Calculated properties

MgAu₅Cu₄(101) slab (P4/mmm), 12.4 Å thick film
functional: GGA-PBEsol
work function φ: 4.6 eV

MgFeRhPt (F4̄3m)
functional: r²SCAN
average volume per atom: 14 Å³ per atom

ScHfAu₄(010) slab (C2/m), 7.0 Å thick film
functional: r²SCAN
⟨dNN⟩: 2.746 Å
film thickness t from the outermost nuclear positions: 5.243 Å
shortest interatomic distance: 2.724 Å

Sr₂ZnPAs(110) slab (Cmc2₁), 8.2 Å thick film
functional: HISS
theoretical bandgap: 1.8 eV

ScSbO₄ (C2/c), neutral vacant Sc site, supercell of 24 atoms
functional: mTASK
net spin magnetic moment per cell: 3 μ_B
maximum spin magnetic moment on a single atom: 0.696 μ_B

C40 WSi₂, As-for-Si substitution, 16.7% As substitution
functional: GGA-PBEsol
theoretical electronic gap between occupied and empty levels: 0.000 eV

ZrPtGe (P6₃mc), Al-for-Ge substitution, 1 of 12 replaced
functional: GGA-PBEsol
substitution energy E_sub: -0.2 eV

CdGa₄P₄S (Cm), Hg-for-Ga substitution (site 2 of 4), 1 of 12 replaced
functional: WC
remark: doubtful: it includes the strain energy of another functional's geometry
substitution energy E_sub: 1.8 eV

Zn2AlNO2 (Cmc21)
functional: GGA-PBEsol
remark: without LO-TO splitting
ω_max(Γ): 763 cm-1

ZrSbSe (Immm)
functional: GGA-PBEsol
remark: without LO-TO splitting
ω_max(Γ): 250 cm-1

Ba₃La₃AsP₂Se₃ (Cm)
functional: B3PW91
average volume per atom: 32 Å³ per atom

Ga₃Al₂SbN₃As₃(101̄0) slab (P31m), 15.4 Å thick film
functional: DFT-LDA
E_vac − E_CBM: 4.4 eV

Hf₃Co (Cmcm)
functional: r²SCAN
DOS near EF (about ±0.4 eV): 1.113 states/eV per atom

Sr₂Ca₄La (P3m1), neutral Sr on the La site, supercell of 28 atoms
functional: HISS
DOS near EF (about ±0.4 eV): 1.037 states/eV per atom

La₂Ir₄ZnGe₃ (P4̄m2), neutral vacant La site, 30-site supercell, all Δμ = 0 relative to the elemental phases
functional: GGA-PBEsol
formation energy E_f: 4.6 eV

Ba₂SrPd₉ (C2/m), neutral Ba interstitial, supercell of 36 atoms
functional: MS-B86bl
DOS near EF (about ±0.4 eV): 0.580 states/eV per atom